Crystal  Space group  Case  measured  Method  Remark  Result
Sr$_4$TeSe$_3$  Pm$\bar{3}$m  -  -  PET-OMAD-S (machine-learned potential)  -  volume per atom 31 A^3/atom
(001)-oriented rutile vanadium dioxide surface  -  5.6 Å film  VO2 (P21/c): work function = 4.81 eV  WC  -  work function φ 4.7 eV
Rb4HCl3  P4/mmm  -  -  DFT-PBEsol  -  stiffness matrix element C13 4.97 GPa; stiffness matrix element C33 36.61 GPa; stiffness matrix element C44 5.34 GPa
MgZn$_3$CdO$_5$  Cm  -  -  PBE+D3  -  electron band mass 0.15 m₀
Ga$_2$NAs  P3m1  neutral missing gallium atom (4-fold site), 36-atom cell, from the pure elements  -  MACE-MPA-0 (machine-learned potential)  -  energy of formation 1.0 eV
(100)-oriented W$_2$CoB$_2$ surface  Immm  9.5 Å film  -  DFT-PBEsol  -  work function φ 4.8 eV
Si$_3$Ge$_2$Sn  P3m1  -  -  DFT-PBEsol  -  enthalpy of formation 0.1 eV/atom
hexagonal lithium phosphide  P6$_3$/mmc  -  -  DFT-PBE  doubtful: it includes the strain energy of another functional's geometry  enthalpy of formation -0.7 eV/atom
rhombohedral AlGa2InS6  R3, No. 146  -  -  DFT (r2SCAN)  -  calculated largest energy gap near the Fermi level 1.493 eV; calculated electronic gap between occupied and empty levels 1.493 eV
TaNbWSe$_4$S$_2$  -  neutral missing selenium atom (site 2 of 4) in a sheet, 27-atom cell, from the pure elements  -  PET-OMat-S (machine-learned potential)  -  energy of formation 2.6 eV
GaAlNAs  P3m1  beryllium incorporated on the aluminum sublattice, under -1% of biaxial strain in the (0001) plane (on the ordered crystal's own axes), 1 in 9  -  revTPSS  -  electronic DOS in a window of about ±0.4 eV centered on the Fermi energy 0.140 states/eV per atom
manganese bismuth (MnBi)  P6$_3$/mmc  (10$\bar{1}$0) surface plane, 11.0 Å film  -  DFT (r2SCAN)  -  net magnetic moment μ 1.9 μB/atom
AgCuAs2Te2  Pmn21  Br substituting for Te (next to 3 Ag and 1 As), 1 in 8  -  AM05  -  electronic DOS in a window of about ±0.4 eV centered on the Fermi energy 0.297 states/eV per atom
GaAl$_2$As$_3$  -  (100) thin film, about 8 Å thick ({110} on the underlying cubic axes), with Sb for the outermost As  -  revPBE  -  calculated energy gap 0.6 eV
LaPt$_5$  P6/mmm  -  -  WC  -  electronic DOS in a window of about ±0.4 eV centered on the Fermi energy 0.689 states/eV per atom
SiSn  Ama2  neutral H interstitial, 48-atom cell  -  DFT-PBEsol  -  electronic DOS in a window of about ±0.4 eV centered on the Fermi energy 0.369 states/eV per atom
KF  Fm-3m  (001) surface, 10.6 Å film  -  DFT-PBEsol  -  mean nearest-neighbor separation 2.626 angstrom; vertical distance between the film's topmost and bottommost nuclei 7.949 angstrom; shortest interatomic contact 2.621 angstrom
(111)-oriented L12 Fe$_3$Pt surface  -  6.4 Å film  -  revPBE  doubtful: it includes the strain energy of another functional's geometry  surface energy per unit area 1.9 J m-2
(001)-oriented YIn$_2$N$_3$ surface  Immm  19.9 Å film  -  PW91  doubtful: it includes the strain energy of another functional's geometry  surface energy per unit area 1.9 J m-2
(001)-oriented anatase hafnium oxide surface  -  13.1 Å film  HfO2 (phase not stated): electron affinity = 2.7 eV  HSE06@PBE  -  EA 1.7 eV
CoP  Pnma  (100) surface, 10.0 Å film  -  DFT (LDA)  -  work function φ 5.1 eV
(100)-oriented K$_5$Sr$_2$As$_3$ surface  I4/mmm  10.8 Å film  -  PET-OMat-S+D3(BJ) (machine-learned potential)  -  surface energy per unit area 0.5 J m-2
InGaO$_3$  R3c  silicon incorporated on the gallium sublattice, 1 in 8  -  DFT (r2SCAN)  -  unit-cell edge length a 5.266 angstrom; c 13.80 angstrom; average distance from the impurity site to the 6 nearest atoms 1.839 angstrom; relative change in volume per atom -0.115 %
gamma-germanium nitride  -  indium incorporated on the germanium sublattice (4-fold site), 1 in 12  -  MACE-MPA-0 (machine-learned potential)  -  substitution energy E$_{sub}$ 0.3 eV
(100)-oriented TaNbAsP surface  Imm2  8.4 Å film  -  DFT-PBEsol  -  surface energy per unit area 2.7 J m-2
RbKH$_2$  R$\bar{3}$m  neutral missing rubidium atom, 28-atom cell  -  PBE+D3  -  calculated largest energy gap near the Fermi level 3.268 eV; calculated electronic gap between occupied and empty levels 0.000 eV
Nb$_4$AlC$_3$ MAX phase  -  -  -  DFT-PBEsol  -  electronic DOS in a window of about ±0.4 eV centered on the Fermi energy 0.301 states/eV per atom
(100)-oriented VNbO$_4$ surface  Imm2  3.9 Å film  -  DFT-PBEsol  -  EA 4.0 eV
(010)-oriented orthorhombic zinc silicon nitride surface  -  15.8 Å film  -  HSE06@PBE  -  calculated energy gap 3.9 eV
TaNb$_2$Ge$_6$  C222  -  -  r2SCAN+rVV10  doubtful: it includes the strain energy of another functional's geometry  formation energy referenced to the P6222 phases of TaGe$_2$ and NbGe$_2$ -0.679 meV atom⁻¹
WMoS$_4$  Pm  -  -  PBE+D3(BJ)  -  enthalpy of formation -1.0 eV/atom
TaMoS$_3$Se  P3m1  -  -  r2SCAN+D3(BJ)  -  unit-cell edge length a 3.278 angstrom; c 12.46 angstrom